Calculated properties

With r2SCAN, we obtain for a C vacancy near the interface of SiO2 on 4H-SiC(11-20) (0.8 Å into the 4H-SiC from interface 2, at a site bonded to 1 O + 3 Si) (remark: one site in one model; a metastable level in HSE06; the defect moves or rebonds away from this site; includes a wider rearrangement of the stack; the same calculation in HSE06 missed its lab check) a transition level above valence band of 4H-SiC (+1/0) of 1.71 eV.